Formula, Space group, System, Theory, Remark, Result
monoclinic SnPb4S4Se, "Cm, monoclinic", "(010) facet, 8.4 Å film", HSE06, -, mean distance to the nearest neighbour 2.705 Å; distance between the film's outermost nuclei 6.831 Å; shortest distance between two atoms 2.597 Å
rhombohedral Zr2Sc3N4, "R-3m, rhombohedral", "(10-11) facet, 11.0 Å film", r2SCAN, -, mean distance to the nearest neighbour 2.153 Å; distance between the film's outermost nuclei 10.28 Å; shortest distance between two atoms 1.958 Å
rhombohedral TlKI2, "R-3m, rhombohedral", "(11-20) facet, 9.8 Å film", HSE06, -, mean distance to the nearest neighbour 3.379 Å; distance between the film's outermost nuclei 7.471 Å; shortest distance between two atoms 3.336 Å
tetragonal CuNiLaSi2, "P4/nmm, tetragonal", "(100) facet, 6.1 Å film", r2SCAN, -, mean distance to the nearest neighbour 2.485 Å; distance between the film's outermost nuclei 4.198 Å; shortest distance between two atoms 2.261 Å
hexagonal Ga3Co2Ti3, "P-62m, hexagonal", "(10-10) facet, 5.7 Å film", r2SCAN, -, mean distance to the nearest neighbour 2.420 Å; distance between the film's outermost nuclei 4.436 Å; shortest distance between two atoms 2.351 Å
monoclinic rhodium(III) bromide, "C2/m, monoclinic", "2D sheet, 1 layer", HSE06+D3, -, mean distance to the nearest neighbour 2.476 Å; height between the outermost atoms 2.798 Å; lattice constant a 6.307 Å
Sr3PdCu, -, "(010) film, about 8 Å thick (on the ordered crystal's own axes), with Ba for the outermost Sr", PBEsol, -, mean distance to the nearest neighbour 2.830 Å; height between the outermost atoms 6.920 Å; distance from a replaced site to the nearest atom of the rest of the film 2.940 Å
cubic Pt2ScY, "Fm-3m, cubic", "(110) facet, 7.1 Å film", r2SCAN, -, mean distance to the nearest neighbour 2.835 Å; distance between the film's outermost nuclei 5.022 Å; shortest distance between two atoms 2.749 Å
tetragonal PtU2C2, "I4/mmm, tetragonal", "(110) facet, 9.8 Å film", PBEsol, -, mean distance to the nearest neighbour 2.155 Å; distance between the film's outermost nuclei 7.392 Å; shortest distance between two atoms 2.079 Å
SrRhCoSi2, I-4m2, "(100) surface, 8.0 Å film", r2SCAN, -, mean distance to the nearest neighbour 2.409 Å; distance between the film's outermost nuclei 6.540 Å; shortest distance between two atoms 2.179 Å
tetragonal Zn3AuIr2, "P4/mmm, tetragonal", "(110) facet, 6.5 Å film", r2SCAN, -, mean distance to the nearest neighbour 2.583 Å; distance between the film's outermost nuclei 4.642 Å; shortest distance between two atoms 2.501 Å
tetragonal scandium nickel borocarbide, "I4/mmm, tetragonal", "(100) facet, 10.0 Å film", r2SCAN, -, mean distance to the nearest neighbour 1.802 Å; distance between the film's outermost nuclei 8.503 Å; shortest distance between two atoms 1.442 Å
monoclinic Co2NiSe4, "C2/m, monoclinic", "(010) facet, 3.5 Å film", PBEsol, -, mean distance to the nearest neighbour 2.236 Å; distance between the film's outermost nuclei 2.448 Å; shortest distance between two atoms 2.218 Å
D019 GaFe3, -, "(10-10) facet, 13.2 Å film", PBEsol, -, mean distance to the nearest neighbour 2.443 Å; distance between the film's outermost nuclei 11.79 Å; shortest distance between two atoms 2.341 Å
tetragonal AlZn2Cu5, "I4/mmm, tetragonal", "(100) facet, 3.7 Å film", r2SCAN, -, mean distance to the nearest neighbour 2.487 Å; distance between the film's outermost nuclei 2.103 Å; shortest distance between two atoms 2.460 Å
trigonal SnHf2Se6, "P-31m, trigonal", "2D sheet, 4 layers", HSE06+D3, -, mean distance to the nearest neighbour 2.674 Å; height between the outermost atoms 22.36 Å; mean spacing of the layers 6.410 Å
rhombohedral CuNiBa2, "R3m, rhombohedral", "(11-20) facet, 6.4 Å film", r2SCAN, -, mean distance to the nearest neighbour 2.739 Å; distance between the film's outermost nuclei 4.487 Å; shortest distance between two atoms 2.308 Å
hexagonal NiHfGe, "P6_3mc, hexagonal", "(10-10) facet, 10.6 Å film", r2SCAN, -, mean distance to the nearest neighbour 2.475 Å; distance between the film's outermost nuclei 9.411 Å; shortest distance between two atoms 2.376 Å
monoclinic ZnNi4O5, "C2/m, monoclinic", "(100) facet, 4.3 Å film", PBEsol, not the ground state, mean distance to the nearest neighbour 1.814 Å; distance between the film's outermost nuclei 4.787 Å; shortest distance between two atoms 1.716 Å
cubic GaPdBa, "P2_13, cubic", "(110) facet, 9.6 Å film", r2SCAN, -, mean distance to the nearest neighbour 2.666 Å; distance between the film's outermost nuclei 8.925 Å; shortest distance between two atoms 2.407 Å
Ti3Ru4Al, -, "(100) film, about 9 Å thick ({110} on the underlying cubic axes), with Ga for the outermost Al", PBEsol, -, mean distance to the nearest neighbour 2.534 Å; height between the outermost atoms 6.578 Å; distance from a replaced site to the nearest atom of the rest of the film 2.607 Å
ErVO4, I41/a, "(001) surface, 8.3 Å film", PBEsol, -, mean distance to the nearest neighbour 1.808 Å; distance between the film's outermost nuclei 7.276 Å; shortest distance between two atoms 1.690 Å
Al3AgY4, -, "slab cut parallel to the (110) plane, about 10 Å thick, with Cd for the outermost Al", PBEsol, -, mean distance to the nearest neighbour 3.040 Å; height between the outermost atoms 7.681 Å; distance from a replaced site to the nearest atom of the rest of the film 3.078 Å
orthorhombic FeNb8, "Fmmm, orthorhombic", "(010) facet, 4.8 Å film", r2SCAN, -, mean distance to the nearest neighbour 2.558 Å; distance between the film's outermost nuclei 3.043 Å; shortest distance between two atoms 2.449 Å
Ag2AuGaF6, C2/m, "(010) surface, 17.1 Å film", HSE06, -, mean distance to the nearest neighbour 1.992 Å; distance between the film's outermost nuclei 15.84 Å; shortest distance between two atoms 1.864 Å
BaPtIn3, P4/nmm, "(100) surface, 9.6 Å film", r2SCAN, -, mean distance to the nearest neighbour 2.919 Å; distance between the film's outermost nuclei 7.865 Å; shortest distance between two atoms 2.661 Å
monoclinic HfSTe, "P2_1/m, monoclinic", "2D sheet, 2 layers", r²SCAN+D3(BJ), -, mean distance to the nearest neighbour 2.644 Å; height between the outermost atoms 10.32 Å; mean spacing of the layers 6.686 Å
hexagonal PdCeP, "P6_3/mmc, hexagonal", "(11-20) facet, 8.3 Å film", PBEsol, -, mean distance to the nearest neighbour 2.553 Å; distance between the film's outermost nuclei 6.287 Å; shortest distance between two atoms 2.352 Å
monoclinic SnKFI2, "P2_1/m, monoclinic", "2D sheet, 1 layer", HSE06+D3, -, mean distance to the nearest neighbour 2.656 Å; height between the outermost atoms 6.536 Å; lattice constant a 4.487 Å; lattice constant b 8.352 Å
Fe8N, -, "slab cut parallel to the (101) plane, about 8 Å thick, with Al for the outermost Fe", PBEsol, -, mean distance to the nearest neighbour 2.001 Å; height between the outermost atoms 7.113 Å; distance from a replaced site to the nearest atom of the rest of the film 1.962 Å
orthorhombic CdZn2S3, "Cmc2_1, orthorhombic", "(110) facet, 5.8 Å film", r2SCAN, -, mean distance to the nearest neighbour 2.308 Å; distance between the film's outermost nuclei 4.063 Å; shortest distance between two atoms 2.242 Å
orthorhombic VTi3O8, "Immm, orthorhombic", "(010) facet, 9.7 Å film", r2SCAN, -, mean distance to the nearest neighbour 1.861 Å; distance between the film's outermost nuclei 8.952 Å; shortest distance between two atoms 1.743 Å